* β-carborundum, nearest-neighbor Al_Si–Al_Si pair, 3C polytype, charge -1, spin 1/2, about C2v symmetry, nucleus: C with 3 Si at 1.85 to 1.87 Å and 1 Al at 2.01 Å, 3.13 Å from the atom with the most spin, mean of 2 alike: PBEsol on HSE06 geometries isotropic HFCC for ¹³C 12.4 MHz, ¹³C anisotropic hyperfine parameter b (A∥ = a + 2b) 10.5 MHz, N↑ − N↓ in the atom's Voronoi cell 0.104 electrons
* bare Cu(111) slab, O atom (bonded to C and Al, and to Cu of the surface) of intact adsorbed AlMe2(OiPr), adsorption density 0.67 nm⁻²: RPBE ΔSCF on r2SCAN+rVV10 geometries (remark: its lab check passed, but had no case like this) BE(O 1s) relative to the Fermi edge with single-line experimental calibration 530.86 eV
* TiN(111), with a full layer of F in the places of the next N, band of the symmetric Ti-F stretch of F bonded to three Ti (the higher in wavenumber of 2 such; one mode per cell), 0.9 nm² cell: rev-vdW-DF2 (remark: not checked against measurements; an idealized termination) IR intensity per cell with the field normal to the surface 110 km/mol
* cyclo[C(CH3)CH2CH2CHCH]* splitting into MeCpH* and H* on (100)-oriented Rh, MeCpH: 1-methylcyclopentadiene: rev-vdW-DF2 dTS(C-H), breaking bond 1.40 angstrom, magnitude of the TS imaginary frequency with the slab atoms held fixed 586 cm^-1, total net Bader charge of the adsorbed species in the TS geometry -0.12 e, ZPE difference between transition state and initial state -0.13 eV
* fluorinated wz-ZnO(10-10), 11.9 F/nm², etch step *ZnF + *O + HF(g) + H2O(g) → *ZnF-F + *O-H + H2O(g), where F is shared with Zn and Zn (HF splitting its H-F bond over ZnF and O, with H2O as the proton's relay), before the step the site Zn has bonds of 1.88, 1.93 and 1.99 (to O) and 2.05 Å (to F), 1.34 nm² slab cell: HSE06-D3(BJ)//r2SCAN+rVV10 (remark: the surface is metastable, as it has a lower form) theoretical pre-reaction bandgap of the thin slab with surface states 3.03 eV, highest occupied orbital energy of the initial slab on the absolute vacuum scale -8.91 eV, vacuum-aligned LUMO level of the starting slab -5.89 eV, theoretical band gap Eg of the thin slab after reaction (surface states included, any gas-phase product removed) 2.99 eV, E_HOMO − E_vac of the slab (after the step, any gaseous product desorbed) -8.66 eV, E_LUMO of the reacted slab (E_vac = 0, any gas product removed) -5.67 eV
* 2H-MoS2 (space group P63/mmc) with Ta replacing 3.12% of the Mo atoms (5.8×10²⁰ cm⁻³), non-SOC calculation, bulk layered phase, ordered array of charge-neutral dopants, undoped lattice constants from r2SCAN+rVV10: HSE06 on r2SCAN+rVV10 geometries (remark: not checked against measurements) number of free holes per dopant atom 1, theoretical undoped host band gap 1.489 eV
* OH-terminated SiO2(101) (α-cristobalite, single silanols, 4.9 OH nm⁻²), etch step (*O)2(*S)SiF + H(g) → (*O)2SiHF + *S• (H• breaking the Si-S back bond, from the Si side; S in place of one of the site's O neighbours), in-plane cell area of 1.63 nm²: HSE06-D3(BJ)//r2SCAN+rVV10 with a CCSD(T) cluster correction (remark: not checked against measurements) pre-reaction adsorption energy (negative = favorable) -0.01 eV, reaction energy from separated reactants to product 0.31 eV
* an extra Ir atom in amorphous ZrO2, charge +1, Fermi level at mid-gap, mean over cells' lowest sites: r2SCAN+rVV10 on r2SCAN geometries (remark: not checked against measurements; a learned potential made the glass) solution energy relative to bulk Ir 2.33 eV, solution energy relative to a free iridium atom -5.24 eV
* BN (boron nitride) (space group P63mc), hexagonal wurtzite, shear plane (10-10), shear direction [-12-10], cell otherwise free to deform: r²SCAN true stress in shear at 1.4% strain 5.88 GPa, true stress in shear at 3.5% strain 14.6 GPa, true stress in shear at 7% strain 28.7 GPa, true stress in shear at 10.5% strain 41.7 GPa, true stress in shear at 14% strain 53.3 GPa, true stress in shear at 17.5% strain 63.0 GPa
* amorphous In-Ga-Zn-O (In:Ga:Zn = 1:4:1), O atom (bonded to 3 Ga and 1 Zn; 3.20 Å from the defect) at interstitial H (charge -1; as H on metal; nearest metals Ga at 1.6 Å, Ga at 1.6 Å, Ga at 2.5 Å, Ga at 3.1 Å and Ga at 3.3 Å): HSE06 on r2SCAN geometries (remark: such values missed their lab check; a learned potential made the glass; usually not the lowest form at this charge; includes a lasting rearrangement of the glass) C_Q (e²qQ/h) of ¹⁷O 1.16 MHz
* pristine β-Si3N4(0001), F atom (bonded to Si of the surface; one of 3 alike) of reacted NF3 (split into N (on N) and 3 × F (on Si)), adsorption density 0.67 nm⁻²: r2SCAN+rVV10 (remark: the surface is metastable, as it has a lower form; other products may be lower) F–Si bond length to the surface 1.57 angstrom, vertical offset Δz from the highest non-H atom of the pre-adsorption surface 1.1 angstrom
* WSi2 (space group I4/mmm), free-standing 1.14 nm thick (110) film, 5 atomic layers, with 5.6 H atoms/nm² adsorbed in an ordered layer on the top face: PBEsol on rescaled r2SCAN geometries (remark: not checked against measurements) E_ads per H atom (vs. ½ H2, negative = exothermic, ZPE excluded) -0.63 eV
* loss of one Cl from SiCl2OC(CH3)(CHC(CH3)(O))* to form SiClOC(CH3)(CHC(CH3)(O))* and Cl* on mixed Co/Si-terminated CoSi2(110): harmonic transition-state theory on r2SCAN+rVV10//rev-vdW-DF2 (remark: the same calculation in rev-vdW-DF2 missed its lab check on barriers) log10 of the forward rate constant in s⁻¹ at 200 °C 9.6, log10 of the forward rate constant in s⁻¹ at 300 °C 10.2, log10 of the forward rate constant in s⁻¹ at 400 °C 10.6, log10(k_rev/s⁻¹) at 300 °C, per site at unit coverages 9.9
* the reaction IrCl(CO)3* → IrCl(CO)2* + CO* on Si-terminated IrSi(011) (axes b < a < c) precovered with 7.6 Si per nm², 1.57 nm² cell: optB88-vdW//rev-vdW-DF2 (remark: the same calculation in rev-vdW-DF2 missed its lab check on clean surfaces' barriers; only an estimate, as no saddle converged) apparent activation barrier, referenced to the gas-phase reactant -2.35 eV, transition-state energy relative to that on the clean surface, both referenced to the gas phase 0.47 eV
* c-elemental silicon, nearest-neighbor Zn_Si–Ni_i pair, charge 0, spin 1, about C3v symmetry, nucleus: Si with 3 Si at 2.34 to 2.36 Å, 1 Ni at 2.49 Å and 1 Zn at 2.51 Å, 2.49 Å from the atom with the most spin, mean of 3 alike: HSE06 (remark: the ground state is unsure; the isotropic part lacks core polarization) weakest principal silicon-29 hyperfine coupling -34.6 MHz, ²⁹Si A-tensor principal component of second-largest magnitude -34.7 MHz, silicon-29 hyperfine interaction along the principal axis of strongest coupling -62.4 MHz
* rutile germanium(IV) oxide (space group P42/mnm), nearest-neighbor N_O–V_O pair, charge 0, spin 1/2, about C2v symmetry, nucleus: Ge with 5 O at 1.83 to 1.87 Å, with the most spin: HSE06 (remark: this charge is never the stable one; the isotropic part lacks core polarization) isotropic component of the germanium-73 hyperfine tensor -148 MHz, ⁷³Ge dipolar hyperfine constant T (A∥ = a_iso + 2T) -5.18 MHz